Simulation summary

Within AM05, a neutral Sb(In) center (site 3 of 4) in monoclinic Al4As5In4Sb3 [Cm] (relative to the pure elements, supercell of 32 atoms) (remark: doubtful: it includes the strain energy of another functional's geometry) is found to have a defect formation enthalpy ΔHf of 1.46 eV.